Simulation summary

Ti-Fe-Al compound Ti2FeAl3 (P6_3/mmc, #194) | r2SCAN | net magnetization 0.57 μB/atom
Sc8As4S3 (C2/m, #12), W substituting for Sc (WSc) (next to 2 As and 3 S), substituted fraction x = 1/16 | vdW-DF2 | density of states N(E) averaged over approximately EF ± 0.4 eV 0.477 states/eV per atom
HfZrAg (P4/nmm), (100) surface, 7.7 Å film | r2SCAN+rVV10+SOC | density of states N(E) averaged over approximately EF ± 0.2 eV 0.817 states/eV per atom
Ti-Au-Al compound TiAuAl (I4mm, #107) | EAM (force field) (remark: doubtful: it relaxed to a cell whose proportions differ from the given one's by over 8%; without LO-TO splitting) | highest optical phonon frequency at Γ 225 cm-1
WMo2Se3Te3 (Cm, #8), sheet, 2L | MS0 | computed bandgap 1.18 eV
LaNiAl4Ge2 (R-3m) | PBEsol | E_f -0.52 eV per atom
2H-ScCuO2, Na substituting for Cu (NaCu), substituted fraction x = 1/8 | r2SCAN | substitution energy -1.23 eV
Mg3Zn4S5Se2 (R3m, #160), Sb substituting for Se (SbSe) (next to 4 Mg), substituted fraction x = 1/6 | r2SCAN | unit cell dimension a 3.933 Å | c-axis length 69.10 Å | average distance from the impurity site to the 4 nearest atoms 2.719 Å | volume change per atom 1.273 %
beta-GaSe (P63/mmc), Ti substituting for Ga, 1 in 16 | PBEsol | net μ_spin per cell 1 Bohr magnetons | max. atomic spin moment ms 1.029 Bohr magnetons
HgSe (Pnma), sheet, 1 layer | HSE06+D3 | ionization potential (IP) 5.59 eV; vs experimental value: HgSe (F-43m): ionisation energy 5.8 eV (photoelectric threshold)
Cd4ZnSeTe4 (Cm), Al substituting for Cd (site 3 of 4), 25% Al | HSE06 | computed largest gap near EF 1.372 eV | computed energy separation between the highest filled and lowest empty states 0.000 eV
strontium palladium silicide SrPd4Si4, (100) film, ca. 8 Å thick, in the ordered crystal's own setting | HSE12s+SOC | density of states N(E) averaged over approximately EF ± 0.2 eV 0.189 states/eV per atom
Ir-Ni compound Ir5Ni (Pm, #6) | PBEsol | unit cell dimension a 2.710 Å | b 4.341 Å | c-axis length 7.075 Å | theoretical density 20.73 g/cm3 | avg. NN distance rNN 2.637 Å | average distance from Ni to its 12 nearest neighbors 2.661 Å
barium zincate(100) surface (Pnma, #62), film thickness 11.9 Å | PBEsol | ionization potential (IP) 3.10 eV
Ca3Au4Sn (R-3m), neutral Ca vacancy (8-fold site), 32-atom cell, from the pure elements | MACE-MPA-0 (machine-learned potential) | energy of formation 2.16 eV
ytterbium ruthenium silicide YbRu2Si2 (I4/mmm, #139), neutral vacancy on the Si sublattice (VSi), 25-atom supercell, referenced to the pure elements | BEEF-vdW | energy of formation 4.32 eV
rubidium sodium manganese oxide Rb2NaMnO4 (P2_1/m, #11), (010) surface plane, film thickness 11.9 Å | HSEsol | computed bandgap 3.27 eV
Sc2SbS (R3m, #160) | HSE06 | computed bandgap 0.00 eV
Ti4Pt4AlInSb2 (I-4, #82) | revTPSS | reciprocal of the direction-averaged inverse hole effective mass 0.883 m₀
potassium gold cadmium sulfide KAuCdS2 (P2/c, #13), (010) surface plane, film thickness 21.4 Å | HSE06 | electron affinity (EA) 2.45 eV
barium cobalt germanide BaCoGe (P4/nmm, #129) | PBEsol | atomic volume 25.8 Å³ per atom
SnGe2Se2Te (Cmc21), (010) surface, 9.1 Å film | N12-SX | ionization potential (IP) 4.54 eV
Sc-Zn-Bi compound Sc6ZnBi2 (P-62m, #189) | r2SCAN | density of states N(E) averaged over approximately EF ± 0.4 eV 1.158 states/eV per atom
strontium silicide SrSi6 (Cmcm, #63), Ni substituting for Si (NiSi) (site 2 of 3), substituted fraction x = 1/36 | r2SCAN-L | density of states N(E) averaged over approximately EF ± 0.4 eV 0.293 states/eV per atom